Simulation summary

tetragonal CuAl2 (space group I4/mcm), Ag_Cu by RPBE on r2SCAN geometries (remark: not checked against measurements) → solution energy of Ag relative to bulk Ag and bulk Cu 0.82 eV
orthorhombic Ni2Si (space group Pnma), oxygen trapped by the silicon vacancy, O next to 1 Si and 4 Ni, including the vacancy's formation, O taken from O2 gas, removed Si referred to the pure element by RPBE on rescaled r2SCAN geometries (remark: not checked against measurements) → dissolution energy neglecting zero-point vibrations 1.63 eV, dissolution energy with r2SCAN zero-point correction 1.67 eV
orthorhombic TiSi (space group Pnma), B_i, most stable site, B next to 2 Si and 4 Ti, B taken from α-rhombohedral B by r2SCAN+rVV10 on rescaled r2SCAN geometries (remark: not checked against measurements) → dissolution energy neglecting zero-point vibrations 1.41 eV
cubic OsAl (space group Pm-3m), B_i, most stable site, B next to 2 Al and 4 Os, B taken from α-rhombohedral B by RPBE on rescaled r2SCAN geometries (remark: not checked against measurements) → dissolution energy neglecting zero-point vibrations 0.97 eV
MoN (space group Pnma), Ni on N's site, rich limits set by the pure elements or spontaneous vacancies, ignoring other compounds by optB86b-vdW on r2SCAN geometries (remark: not checked against measurements; the perfect host can distort, which makes this less sure) → dissolution energy of Ni from bulk Ni (Mo-rich) 2.70 eV, dissolution energy of Ni from bulk Ni (N-rich) 3.77 eV
trigonal Ta2C (space group P-3m1), Cu_Ta by PBEsol on r2SCAN geometries (remark: not checked against measurements) → solution energy of Cu relative to bulk Cu and bulk Ta 3.48 eV
a-C:H network whose H atomic fraction is 36% (represented by C96H54), one He atom, at one cell's lowest site, centred 2.65 Å from the nearest atom of the undisturbed glass, closest contact He to H 2.65 Å by r2SCAN on r2SCAN+rVV10 geometries (remark: not checked against measurements; the glass is a bond-switching model) → solution energy (relative to the free gas, negative if bound) 0.00 eV
cubic TiN (space group Fm-3m), Si_i by RPBE on r2SCAN geometries (remark: not checked against measurements) → impurity formation energy of Si with μ_Si = E_bulk(Si) 7.71 eV
Mo atom inserted into amorphous Zr2Al2O7, charge +2, Fermi level at mid-gap, mean over cells' lowest sites by r2SCAN+rVV10 on r2SCAN geometries (remark: not checked against measurements; a learned potential made the glass) → solution energy with bulk molybdenum as the reference state 1.28 eV, insertion energy relative to an isolated Mo atom -4.71 eV
single Na impurity atom in amorphous BN with sp² bonding, charge +1, Fermi level at mid-gap, mean over cells' lowest sites by r2SCAN meta-GGA (remark: not checked against measurements; the glass is a bond-switching model; the glass settled further in some cells) → solution energy with bulk sodium as the reference state -1.43 eV, insertion energy relative to an isolated Na atom -2.50 eV
cubic PtAl2 (space group Fm-3m), chlorine trapped by the aluminum vacancy, Cl next to 4 Pt and 6 Al, including the vacancy's formation, Cl taken from Cl2 gas, removed Al referred to the pure element by r2SCAN meta-GGA (remark: not checked against measurements) → dissolution energy neglecting zero-point vibrations 2.18 eV, ZPE-corrected solution energy 2.19 eV
cubic Al (space group Fm-3m), O at a vacancy trap site, O next to 3 Al, including the vacancy's formation, O taken from O2 gas by PBEsol on rescaled r2SCAN geometries (remark: not checked against measurements) → dissolution energy neglecting zero-point vibrations -2.80 eV, dissolution energy with r2SCAN zero-point correction -2.76 eV
tetragonal TiAlN2 (space group I41/amd), Zn_i, an ordered alloy by PBEsol on r2SCAN geometries (remark: not checked against measurements) → impurity formation energy of Zn with μ_Zn = E_bulk(Zn) 9.30 eV
organosilicate glass (SiCOH) with CH2 as a quarter of its bridges (modelled as Si32C16O48H32), one HF molecule, at one cell's lowest site, centred 2.03 Å from the nearest atom of the undisturbed glass, closest contact H to O 1.55 Å by r2SCAN+rVV10 (remark: not checked against measurements; the glass is a bond-switching model) → solution energy (relative to the free gas, negative if bound) -0.58 eV, ZPE correction to the solution energy 0.07 eV
amorphous hydrogenated silicon carbonitride (a-SiCN:H) containing 21 at.% hydrogen (Si46N32C26H28 model), one CO molecule, at one cell's lowest site, centred 2.3 Å from the nearest atom of the undisturbed glass, closest contact O to H 2.40 Å by r2SCAN on r2SCAN+rVV10 geometries (remark: not checked against measurements; the glass is a bond-switching model; bonds of the glass change; for the intact gas, which may also react with the glass; counted from a lower form of the glass) → solution energy (relative to the free gas, negative if bound) -0.06 eV
Ir atom inserted into amorphous SiO2, charge 0, mean over cells' lowest sites by PBEsol on r2SCAN geometries (remark: not checked against measurements; a learned potential made the glass) → solution energy with bulk iridium as the reference state 5.24 eV, insertion energy relative to an isolated Ir atom -3.14 eV